[HSE06] O interstitial in amorphous In-Ga-O (In:Ga = 2:1), site where the 0 charge state forms a peroxide anion, each O coordinated to two In, at 2.10 and 2.12 Å for one O and 2.27 and 2.33 Å for the other (remark: a learned potential made the glass; not checked against measurements, and a related check on crystals missed; one site in one model): (0/2−) transition level above the valence band = 1.76 eV
[r2SCAN] cubic In₂O₃, Cr substituting for In, In sublattice position coordinated by 6 O atoms, mean separation 2.18 Å, total spin magnetization 2 μB (charge state +1), 3 μB (charge state 0), metastable state of the +1 defect (remark: this method missed its lab check): (+/0) donor level above the valence band = 0.74 eV, (+/0) donor level below the conduction band = 0.93 eV
[HSE06] zinc-blende SiGe, vanadium in an interstitial position, chemically ordered alloy, total spin moment of 4 μ_B in the +1 charge state and 3 μ_B in the 0 charge state, with the 0 state in a metastable geometry (remark: a lower electronic state was found; one charge would lose its carrier to a band): (+/0) donor level above the valence band = 1.13 eV, (+/0) donor level below the conduction band = -0.04 eV
[r²SCAN+rVV10 with HSE06 band edges] 2H-WSe₂ (P6₃/mmc), Zr substituting for W (remark: less sure for a partly filled d or f shell): (−/2−) double acceptor level above the valence band = 0.76 eV, (−/2−) double acceptor level below the conduction band = 0.74 eV
[HSE06] alpha-quartz SiO₂ (P3₂21), O vacancy, charge-state-specific ground-state geometry (remark: not checked against measurements): (2+/0) transition level above the valence band = 2.50 eV, dε(+2/0)/dP, referenced to the VBM = -22 meV/GPa, shift per unit pressure of the (+2/0) trap depth measured from the conduction band edge, EC − ET = 127 meV/GPa
[DD-RSH-CAM] alpha-quartz GeO2 (P3121), interstitial As (remark: a lower state may be missing; the host's gap may be too wide; this method missed its lab check): (3+/+) transition level above the valence band = 4.49 eV, (3+/+) transition level below the conduction band = 4.18 eV, (+/−) transition level above the valence band = 5.99 eV, (+/−) transition level below the conduction band = 2.67 eV
[HISS] monoclinic HfO₂ (P2₁/c), Br substituting for O, O site, CN = 3 (Hf), d_avg = 2.08 Å, M = 1 μB (q = 0), 0 μB (q = -1) (remark: this method missed its lab check): (0/−) acceptor level above the valence band = 6.31 eV, (0/−) acceptor level below the conduction band = 0.26 eV
[r2SCAN] extra Mg atom in densified amorphous SiO₂, mean of per-cell minimum-energy sites (remark: not checked against measurements; the glass is a bond-switching model): (2+/0) transition level above the valence band = 3.67 eV